| Compound | experiment | Method | Remark | Result |
|---|---|---|---|---|
| cubic Rb<sub>2</sub>TeCl<sub>6</sub> (111)/tetragonal HfO<sub>2</sub> (101) heterojunction | - | r2SCAN+rVV10 with HSE06 band edges | - | valence-band offset (Rb<sub>2</sub>TeCl<sub>6</sub> minus HfO<sub>2</sub>) 0.361 eV; conduction-band offset (Rb<sub>2</sub>TeCl<sub>6</sub> minus HfO<sub>2</sub>) -2.87 eV |
| orthorhombic MoO<sub>3</sub> (100)/rhombohedral Sb<sub>2</sub>Te<sub>3</sub> (0001) heterojunction | - | r2SCAN+rVV10 with HSE06 band edges | - | valence-band offset (MoO<sub>3</sub> minus Sb<sub>2</sub>Te<sub>3</sub>) -2.54 eV; conduction-band offset (MoO<sub>3</sub> minus Sb<sub>2</sub>Te<sub>3</sub>) 0.455 eV |
| tetragonal Sr<sub>4</sub>As<sub>2</sub>O (001)/cubic ZnS (100) heterojunction | - | r2SCAN+rVV10 with HSE06 band edges | - | valence-band offset (Sr<sub>4</sub>As<sub>2</sub>O minus ZnS) 1.37 eV; conduction-band offset (Sr<sub>4</sub>As<sub>2</sub>O minus ZnS) -0.288 eV |
| P4/nmm Ba2OTe(001) on Fm-3m CaO(100) | - | r2SCAN+rVV10 with HSE06 band edges | - | valence-band offset (Ba<sub>2</sub>OTe minus CaO) 0.911 eV; conduction-band offset (Ba<sub>2</sub>OTe minus CaO) -1.99 eV |
| Pm-3m KHgF3(100) on Pm-3m BaSnO3(100) | - | r2SCAN+rVV10 with HSE06 band edges | - | valence-band offset (KHgF<sub>3</sub> minus BaSnO<sub>3</sub>) 0.560 eV; conduction-band offset (KHgF<sub>3</sub> minus BaSnO<sub>3</sub>) 0.142 eV |
| P42/mnm MnO2(101) on Pnnm RuP2(010), fit 2 | - | r2SCAN+rVV10 with HSE06 band edges | - | valence-band offset (MnO<sub>2</sub> minus RuP<sub>2</sub>) -0.267 eV; conduction-band offset (MnO<sub>2</sub> minus RuP<sub>2</sub>) 0.462 eV |
| tetragonal Cu<sub>2</sub>CdSiTe<sub>4</sub> (001)/hexagonal MoTe<sub>2</sub> (0001) heterojunction | - | r2SCAN+rVV10 with HSE06 band edges | - | valence-band offset (Cu<sub>2</sub>CdSiTe<sub>4</sub> minus MoTe<sub>2</sub>) 0.666 eV; conduction-band offset (Cu<sub>2</sub>CdSiTe<sub>4</sub> minus MoTe<sub>2</sub>) 0.597 eV |
| cubic GeTe (110)/TiO<sub>2</sub> (110) (P4<sub>2</sub>/mnm) heterojunction, fit 2 | - | r2SCAN+rVV10 with HSE06 band edges | - | valence-band offset (GeTe minus TiO<sub>2</sub>) 3.21 eV; conduction-band offset (GeTe minus TiO<sub>2</sub>) 0.119 eV |
| tetragonal ZrO<sub>2</sub> (101)/orthorhombic Y<sub>3</sub>TaO<sub>7</sub> (110) heterojunction | - | r2SCAN+rVV10 with HSE06 band edges | - | valence-band offset (ZrO<sub>2</sub> minus Y<sub>3</sub>TaO<sub>7</sub>) -0.567 eV; conduction-band offset (ZrO<sub>2</sub> minus Y<sub>3</sub>TaO<sub>7</sub>) 0.0599 eV |
| R-3m Th3N4(0001) on P63/mmc MoTe2(0001) | - | r2SCAN+rVV10 with HSE06 band edges | - | valence-band offset (Th<sub>3</sub>N<sub>4</sub> minus MoTe<sub>2</sub>) 0.387 eV; conduction-band offset (Th<sub>3</sub>N<sub>4</sub> minus MoTe<sub>2</sub>) 1.41 eV |
| tetragonal CuBSe<sub>2</sub> (101)/orthorhombic Ba<sub>3</sub>GeO (010) heterojunction | - | r2SCAN+rVV10 with HSE06 band edges | - | valence-band offset (CuBSe<sub>2</sub> minus Ba<sub>3</sub>GeO) -1.27 eV; conduction-band offset (CuBSe<sub>2</sub> minus Ba<sub>3</sub>GeO) 0.492 eV |
| tetragonal NdOBr (001)/TiO<sub>2</sub> (100) (P4<sub>2</sub>/mnm) heterojunction | - | r2SCAN+rVV10 with HSE06 band edges | 4f levels left out | valence-band offset (NdOBr minus TiO<sub>2</sub>) 0.656 eV; conduction-band offset (NdOBr minus TiO<sub>2</sub>) 2.78 eV |
| rhombohedral GeSb<sub>2</sub>Te<sub>4</sub> (0001)/trigonal La<sub>2</sub>O<sub>3</sub> (01-11) heterojunction | - | r2SCAN+rVV10 with HSE06 band edges | - | valence-band offset (GeSb<sub>2</sub>Te<sub>4</sub> minus La<sub>2</sub>O<sub>3</sub>) 1.56 eV; conduction-band offset (GeSb<sub>2</sub>Te<sub>4</sub> minus La<sub>2</sub>O<sub>3</sub>) -3.49 eV |
| rhombohedral KNdS<sub>2</sub> (0001)/hexagonal MoTe<sub>2</sub> (0001) heterojunction, fit 2 | - | r2SCAN+rVV10 with HSE06 band edges | 4f levels left out | valence-band offset (KNdS<sub>2</sub> minus MoTe<sub>2</sub>) 0.675 eV; conduction-band offset (KNdS<sub>2</sub> minus MoTe<sub>2</sub>) 2.54 eV |
| cubic ScN (100)/tetragonal GeO<sub>2</sub> (100) heterojunction, fit 2 | - | r2SCAN+rVV10 with HSE06 band edges | - | valence-band offset (ScN minus GeO<sub>2</sub>) 3.78 eV; conduction-band offset (ScN minus GeO<sub>2</sub>) 0.955 eV |
| tetragonal LaOBr (001)/cubic Si (100) heterojunction | - | r2SCAN+rVV10 with HSE06 band edges | - | valence-band offset (LaOBr minus Si) -2.99 eV; conduction-band offset (LaOBr minus Si) 0.917 eV |
| R-3m Sb2Te3(0001) on Fm-3m CaF2(111) | - | r2SCAN+rVV10 with HSE06 band edges | - | valence-band offset (Sb<sub>2</sub>Te<sub>3</sub> minus CaF<sub>2</sub>) 4.82 eV; conduction-band offset (Sb<sub>2</sub>Te<sub>3</sub> minus CaF<sub>2</sub>) -4.46 eV |
| orthorhombic GeAsSe (001)/monoclinic BiVO<sub>4</sub> (010) heterojunction, fit 2 | - | r2SCAN+rVV10 with HSE06 band edges | - | valence-band offset (GeAsSe minus BiVO<sub>4</sub>) 1.43 eV; conduction-band offset (GeAsSe minus BiVO<sub>4</sub>) 0.572 eV |
| cubic YPtSb (110)/cubic CaF<sub>2</sub> (110) heterojunction | - | r2SCAN+rVV10 with HSE06 band edges | - | valence-band offset (YPtSb minus CaF<sub>2</sub>) 6.54 eV; conduction-band offset (YPtSb minus CaF<sub>2</sub>) -2.31 eV |
| cubic BP (110)/rhombohedral KPrTe<sub>2</sub> (10-14) heterojunction | - | r2SCAN+rVV10 with HSE06 band edges | 4f levels left out | valence-band offset (BP minus KPrTe<sub>2</sub>) -0.332 eV; conduction-band offset (BP minus KPrTe<sub>2</sub>) 0.0170 eV |
| cubic SrSe (100)/cubic AlSb (100) heterojunction | - | r2SCAN+rVV10 with HSE06 band edges | - | valence-band offset (SrSe minus AlSb) -1.79 eV; conduction-band offset (SrSe minus AlSb) -0.402 eV |
| tetragonal CuAlSe<sub>2</sub> (103)/orthorhombic Sr<sub>2</sub>Sn (100) heterojunction | - | r2SCAN+rVV10 with HSE06 band edges | - | valence-band offset (CuAlSe<sub>2</sub> minus Sr<sub>2</sub>Sn) -0.705 eV; conduction-band offset (CuAlSe<sub>2</sub> minus Sr<sub>2</sub>Sn) 1.08 eV |
| Fd-3m Ge(110) on F-43m HoAuSn(110) | - | r2SCAN+rVV10 with HSE06 band edges | 4f levels left out | valence-band offset (Ge minus HoAuSn) 0.0710 eV; conduction-band offset (Ge minus HoAuSn) 0.702 eV |
| trigonal ZrSe<sub>2</sub> (0001)/rhombohedral MgPSe<sub>3</sub> (0001) heterojunction | - | r2SCAN+rVV10 with HSE06 band edges | - | valence-band offset (ZrSe<sub>2</sub> minus MgPSe<sub>3</sub>) 0.922 eV; conduction-band offset (ZrSe<sub>2</sub> minus MgPSe<sub>3</sub>) -1.23 eV |
| cubic GaAs (110)/tetragonal AlGaAs<sub>2</sub> (100) [zincblende (110)] heterojunction | the interface of GaAs with Al0.5Ga0.5As: valence band offset 0.21 eV (in size, optical) | r2SCAN+rVV10 with HSE06 band edges | - | valence-band offset (GaAs minus AlGaAs<sub>2</sub>) 0.302 eV; conduction-band offset (GaAs minus AlGaAs<sub>2</sub>) -0.142 eV |
| P42/mnm MgF2(110) on F-43m InSb(110) | - | r2SCAN+rVV10 with HSE06 band edges | - | valence-band offset (MgF<sub>2</sub> minus InSb) -6.32 eV; conduction-band offset (MgF<sub>2</sub> minus InSb) 3.23 eV |
| tetragonal Ba<sub>3</sub>SiO<sub>5</sub> (001)/orthorhombic ZrO<sub>2</sub> (100) heterojunction | - | r2SCAN+rVV10 with HSE06 band edges | - | valence-band offset (Ba<sub>3</sub>SiO<sub>5</sub> minus ZrO<sub>2</sub>) 1.82 eV; conduction-band offset (Ba<sub>3</sub>SiO<sub>5</sub> minus ZrO<sub>2</sub>) 1.26 eV |
| monoclinic Zn<sub>3</sub>Mo<sub>2</sub>O<sub>9</sub> (001)/orthorhombic YF<sub>3</sub> (101) heterojunction | - | r2SCAN+rVV10 with HSE06 band edges | - | valence-band offset (Zn<sub>3</sub>Mo<sub>2</sub>O<sub>9</sub> minus YF<sub>3</sub>) 2.77 eV; conduction-band offset (Zn<sub>3</sub>Mo<sub>2</sub>O<sub>9</sub> minus YF<sub>3</sub>) -3.14 eV |
| cubic CdSe (110)/cubic CsH (100) heterojunction | - | r2SCAN+rVV10 with HSE06 band edges | - | valence-band offset (CdSe minus CsH) 0.431 eV; conduction-band offset (CdSe minus CsH) -1.40 eV |
| Fd-3m Si(100) covered by P4/mmm K2PtCl4(111) | - | r2SCAN+rVV10 with HSE06 band edges | - | valence-band offset (K<sub>2</sub>PtCl<sub>4</sub> minus Si) -2.16 eV; conduction-band offset (K<sub>2</sub>PtCl<sub>4</sub> minus Si) -0.205 eV |
| monoclinic ZnWO<sub>4</sub> (110)/orthorhombic BaZnF<sub>4</sub> (010) heterojunction, fit 2 | - | r2SCAN+rVV10 with HSE06 band edges | - | valence-band offset (ZnWO<sub>4</sub> minus BaZnF<sub>4</sub>) 1.29 eV; conduction-band offset (ZnWO<sub>4</sub> minus BaZnF<sub>4</sub>) -1.53 eV |
| rhombohedral RbLuSe<sub>2</sub> (0001)/cubic GaAs (111)A heterojunction, fit 2 | - | r2SCAN+rVV10 with HSE06 band edges | - | valence-band offset (RbLuSe<sub>2</sub> minus GaAs) 1.04 eV; conduction-band offset (RbLuSe<sub>2</sub> minus GaAs) 2.39 eV |